Calculated properties

Compound & System & Functional & avg. d(Fe–N_ring) [Å] & Average Fe–OH bond length [Å] & Average Fe–Ow bond distance [Å] & Number of solute–outer water hydrogen bonds with the solute as donor & Number of solute–outer water hydrogen bonds with the solute as acceptor \\
\hline
[Fe(C2H3N3)2(OH)(H2O)3]²⁺ dissolved in water & octahedral, sextet, ligand bound by 2 ring N, protonated at ring N ×2; ligand, in any protonation state: 1,2,4-triazole & B3LYP-D4/C-PCM with 12 explicit outer waters & 2.140 & 1.855 & 2.120 & 8 & 2 \\